Simulation summary

Formula	Space group	Functional	Heat of formation [eV per atom]
Tb4PtGa12	Im-3m	r2SCAN	-0.69
RbLuAs2S7	C2	r2SCAN+rVV10	-0.81
RbPuSnTe3	P21/m	r2SCAN+rVV10	-1.04
Ag3Sc2GeSe6	C2/m	r2SCAN	-0.87
SrPdGa	P6_3/mmc	r2SCAN	-0.69
Mn2Fe5AlB2	P4/mbm	r2SCAN	-0.12
U2Ir3Si5	Ibam	r2SCAN	-0.86
MnFe3Ni6	P2_1/m	r2SCAN	-0.13
CrMn2GeC	I4/mcm	r2SCAN	-0.05
Y4Pd2Ga5	P2/m	r2SCAN	-0.71
Sc12Mg3Zr	P4/mmm	r2SCAN	0.04
(H3O)AsF6	P-1	r2SCAN+rVV10	-1.93